First-principles data

Sc4S3 (space group Cmmm) by PBEsol -> electrical resistivity of a square nanowire 8 nm wide at 300 K 46.7 μΩ cm
ordered AuIn0.5Ga0.5O2 (space group P-3m1) by perturbation theory (r²SCAN) -> electronic dielectric constant supplied to AMSET 6.5
La2HfO5 (space group Pnma) by HSE06 -> average volume per atom 15.5 Å^3/atom
ordered Mg0.5Zn0.5S (space group Pna21) by r²SCAN+rVV10 -> highest piezoelectric coupling k² for thickness-longitudinal vibration 2.4 %, maximum longitudinal piezoelectric coefficient d_33 6.5 pC/N, highest longitudinal piezoelectric stress constant 0.44 C m⁻², maximum e31,f 0.42 C m⁻², maximum piezoelectric voltage constant g_33 90.7 mV m/N, largest ratio of the squared effective piezoelectric coefficient e31,f to the absolute permittivity 2.6 GPa